Calculated properties

At the RPBE on r²SCAN+rVV10 geometries level, (001)-oriented polar orthorhombic Hf0.5Zr0.5O2 (space group Pca2_1) between short-circuited (110)-oriented tungsten electrodes (film 8 cation planes thick, ordered alloying, bcc W at the film's in-plane lattice constant, sharp monodomain, cubic fluorite reference for P, Ti monolayer substituting the top electrode's film-side first plane) (remark: not checked against measurements; a band edge is near the Fermi level in r2SCAN+rVV10, so carriers may spill into the film; electrons in the film probably pin an interface's barrier; such voltages were far off in lab checks, mostly with the wrong sign) shows a built-in potential difference at zero D field (electron SBH, top minus bottom) of -0.91 V.